Task: estimate the LDA result for Ca3InN (Pm-3m).
Answer: bulk modulus 57 GPa